PET-OMat-S+D3(BJ) (machine-learned potential) run on CdZn3O4 (space group Amm2, No. 38) finished: modulus of rigidity (Hill average) = 25.71 GPa, polycrystalline Young's modulus (Hill) = 71.63 GPa, Poisson's ratio (Voigt–Reuss–Hill average) = 0.393, longitudinal sound velocity v_l (polycrystalline) = 5.094 km s⁻¹, speed of sound (shear waves, polycrystal) = 2.139 km s⁻¹, θ_D from elastic constants = 300.5 K
rVV10 run on BiSbSSe2 (space group C2/m) finished: modulus of rigidity (Hill average) = 22.10 GPa, polycrystalline Young's modulus (Hill) = 55.67 GPa, highest Gamma-point phonon wavenumber of the calculated cell = 233.3 1/cm, Poisson's ratio (Voigt–Reuss–Hill average) = 0.260
MACE-MPA-0 (machine-learned potential) run on Na2CoSnI6 (space group R3, No. 146) finished: modulus of rigidity (Hill average) = 7.03 GPa, polycrystalline Young's modulus (Hill) = 18.68 GPa, second-order elastic constant C11 = 29.44 GPa, second-order elastic constant C12 = 13.68 GPa, second-order elastic constant C13 = 13.07 GPa, second-order elastic constant C33 = 25.34 GPa
SevenNet-0+D3(BJ) (machine-learned potential) run on BaSe2O6 (space group R3, No. 146) finished: modulus of rigidity (Hill average) = 3.16 GPa, polycrystalline Young's modulus (Hill) = 8.48 GPa, second-order elastic constant C11 = 17.23 GPa, second-order elastic constant C12 = 9.23 GPa, second-order elastic constant C13 = 1.27 GPa, second-order elastic constant C33 = 22.70 GPa
PET-OMAD-S+D3(BJ) (machine-learned potential) run on MgHgSi2As3P (space group P1, No. 1) finished: modulus of rigidity (Hill average) = 24.47 GPa, polycrystalline Young's modulus (Hill) = 65.92 GPa, Poisson's ratio (Voigt–Reuss–Hill average) = 0.347, longitudinal sound velocity v_l (polycrystalline) = 4.550 km s⁻¹, speed of sound (shear waves, polycrystal) = 2.202 km s⁻¹, θ_D from elastic constants = 262.6 K
DFT (PBEsol) run on ScInSe2 (space group R-3m, No. 166) finished: modulus of rigidity (Hill average) = 28.17 GPa, polycrystalline Young's modulus (Hill) = 70.40 GPa, second-order elastic constant C11 = 84.40 GPa, second-order elastic constant C12 = 23.06 GPa, second-order elastic constant C13 = 29.61 GPa, second-order elastic constant C33 = 88.61 GPa
PET-OMAD-S (machine-learned potential) run on RbSbO2 (space group C2/c) finished: modulus of rigidity (Hill average) = 11.52 GPa, polycrystalline Young's modulus (Hill) = 29.66 GPa, Poisson's ratio (Voigt–Reuss–Hill average) = 0.287, longitudinal sound velocity v_l (polycrystalline) = 2.845 km s⁻¹, speed of sound (shear waves, polycrystal) = 1.554 km s⁻¹, θ_D from elastic constants = 187.6 K
PET-MAD-S 1.6 (machine-learned potential) run on TiRu4 (space group I4/m, No. 87) finished: modulus of rigidity (Hill average) = 100.4 GPa, polycrystalline Young's modulus (Hill) = 264.0 GPa, second-order elastic constant C11 = 337.4 GPa, second-order elastic constant C12 = 193.2 GPa, second-order elastic constant C13 = 190.2 GPa, second-order elastic constant C33 = 317.7 GPa